formula	symmetry	case	theory	remark	result
wurtzite GaN	-	In-B pair (In_{Ga}–B_{Ga}), charge +1, C1 symmetry, local vibrational mode: the 5th highest of 9, mostly of atoms other than the defect's B, in a phonon gap	DFT (r2SCAN)	-	normalized kinetic energy distribution (KED) weight in the mode for a neighboring N atom 1.55 Å away from the defect's B 0.45; normalized kinetic energy distribution (KED) weight in the mode for a neighboring N atom 1.52 Å away from the defect's B 0.39
Sr-doped polar orthorhombic ZrO₂ (Pca2₁) with Sr on 6.25% of cation sites and charge-compensating vacancies on 3.12% of O sites	-	(111) film under 0% biaxial strain, one quasirandom Zr₃₀Sr₂O₆₂ supercell, lowest of the unconstrained polarization-reversal paths found, 32 f.u. reversed	DFT-PBEsol	not checked against measurements	polarisation switching barrier 25.7 meV per formula unit
SrF₂(111) surface	-	top Sr atom (originally bonded to 7 F) carrying 1 I (the surface has 1 F fewer), surface unit cell of 1.29 nm²	r²SCAN+rVV10	-	Bader charge q of the strontium atom 1.69 e; outward atomic displacement of Sr 0.01 Å; shortest Sr-surface bond distance, d_min 2.44 Å; number of remaining Sr–surface bonds 6
cubic La₂O₃	-	interstitial W	DD-RSH-CAM	a lower state may be missing; spin-orbit coupling matters here, and is left out; less sure for a partly filled d or f shell; r2SCAN misplaces the host's 4f levels; the host's gap may be too wide; this method missed its lab check	transition level ε(0/+) measured from the VBM 5.01 eV; donor ionization energy (0/+) 1.21 eV
the reaction Co(Me-amd)2* → Co(CH3NC(CH3)NCH2)(Me-amd)* + H* on Co/Si-terminated CoSi(100) precovered with 2.6 N(CH3)2 per nm²	-	1.56 nm² cell, Me-amd: N,N'-dimethylacetamidinate	harmonic transition-state theory on RPBE//rev-vdW-DF2	may be too fast, as any rise to the separated fragments isn't counted	log10 of the reactive sticking coefficient at 300 °C, neglecting site blocking by the layer -29.8
beta-Ga₂O₃	-	Na at the Ga position, on Ga bonded to 6 O at 2.00 Å on average, magnetization 1 μB per cell at charge +1 and 0 μB per cell at charge 0	HISS	such barriers missed their lab check, and real ones can be far lower	classical electron trapping barrier from configuration-coordinate potential energy curves, defect charge +1 before capture 0.96 eV; Marcus electron-capture barrier, q = +1 0.99 eV
wurtzite AlN	P63mc	Zn on Al's site, charge +1, spin 1, about Cs symmetry, nucleus: Zn with 4 N at 1.92 to 2.15 Å, part of the defect, 2.12 Å from the atom with the most spin	DD-PBE0 on HSE06 geometries	-	⁶⁷Zn electric quadrupole coupling e²qQ/h -43.8 MHz; net spin within the atom's Voronoi cell 0.102 electrons
amorphous oxide of Ga and Zn in the atomic ratio 5:1	-	Ga atom (neighbours O at 1.85, 1.86 and 1.89 Å; H at 2.10 Å; nearest metal Ga at 2.70 Å; 1.72 Å from the defect) with the most spin in its sphere at an O vacancy holding one H (charge 0; as H on metal; the missing O was bonded to 3 Ga; nearest metals Ga at 1.6 Å, Ga at 1.7 Å, Ga at 2.3 Å, Ga at 3.3 Å and Ga at 3.4 Å)	LAK on r²SCAN geometries	a learned potential made the glass; this form is never the stable one in HSE06	s-projected atomic spin population (PAW sphere) 0.134 electrons; p-orbital spin population in the atom's PAW sphere 0.104 electrons; local d spin magnetization in the PAW sphere 0.002 electrons
O(ads) on the Sc-terminated (010) face of ScSi	-	axes c < a < b, the most weakly bound atom of an adsorbed layer of 10.3 O atoms/nm² (6 per cell), with the others left on the surface, most stable site	rev-vdW-DF2	metastable, as a structure with a displaced host atom lies lower	height of O relative to the top atomic plane of the clean surface 1.81 Å; shortest O–Sc distance 1.90 Å; nearest-neighbor O–O distance between this atom and the rest of the layer 3.26 Å; O Bader charge -1.17 e
C on O's site with added H near the interface of amorphous HfO2 on amorphous InGa3Zn2O8	-	6.8 Å into the amorphous InGa3Zn2O8 from interface 2	hybrid DFT (HSE06)	one site in one model; includes a wider rearrangement of the stack; not checked against measurements	binding energy of H relative to a free H atom (positive if bound), charge state +2 before and after binding 1.65 eV; binding energy of H relative to a free H atom (positive if bound), charge state +1 before and after binding 4.16 eV; binding energy of H relative to a free H atom (positive if bound), charge state 0 before and after binding 3.02 eV; binding energy of H relative to a free H atom (positive if bound), charge state -1 before and after binding 4.25 eV
H transfer from adsorbed CH₃CH₂OH to adsorbed acac, giving Hacac* + CH₃CH₂O*, on Cu(111)	-	Hacac: acetylacetone (enol), acac: acetylacetonate	rev-vdW-DF2	-	stretched O-H bond length in the TS geometry (bond breaking) 1.38 Å; oxygen-hydrogen distance in the activated complex (bond being formed) 1.10 Å; transition-state imaginary-mode wavenumber with immobile slab atoms, sign dropped 175 1/cm; net Bader charge of the adsorbate at the transition state -0.65 e; zero-point vibrational energy correction to the forward reaction barrier -0.07 eV
Zr(NMe2)4 adsorbed on bare Cu2O(111)	-	coverage 0.81 per nm², intact	r²SCAN+rVV10	-	Bader net charge on the adsorbed molecule or its fragments 0.22 e; vacuum-level change caused by the adsorbate -1.11 eV
SiO₂ on (11̄00) GaN	-	Ga atom (bonded to 2 O at 1.78 to 2.12 Å and 2 N at 1.93 to 1.94 Å; 2.1 Å from the defect's centre; 0.6 Å into the GaN from the interface) at an N vacancy (charge +1; 0.6 Å into the GaN from the interface) in a stack	HSE06 ΔSCF	atoms' shifts narrowly missed their lab check; one small model of the interface; atoms move off their sites	Ga 2p core-level shift (CLS) referenced to the same atom in the defect-free cell 1.05 eV
interstitial H near the interface of Si3N4 on Si(111)	-	0.1 Å into the amorphous Si3N4 from interface 2, bonded to 1 N at charge +1, bonded to 1 Si at charge -1	hybrid DFT (HSE06)	one site in one model	total spin magnetic moment (q = +1) 0.00 μ_B; distance from the H atom to its nearest bonded neighbor, N, in the +1 charge state 1.027 Å; IAO charge of the H atom, charge state +1 0.29 e
Hf located at the Σ7 (321)[1̄11] symmetrical tilt grain boundary in body-centred cubic Mo	-	1 solute atom per 0.93 nm²	RPBE	only its sign in r2SCAN was checked against measurements	Rice-Wang change in work of separation per solute atom, solute at its most stable site on either fracture surface (negative if embrittling) 0.15 eV
N replacing O, plus added F, near the interface of an amorphous Al₂O₃ layer on amorphous InGaZnO₄	-	0.2 angstroms inside the InGaZnO₄ (amorphous) from interface 1	hybrid DFT (HSE06)	one site in one model; a metastable level; the glass itself may hold the carrier; its depth differs with its charge; this method missed its lab check	(+1/0) charge transition level above the VBM of amorphous InGaZnO₄ 2.05 eV; (0/-1) charge transition level above the VBM of amorphous InGaZnO₄ 2.26 eV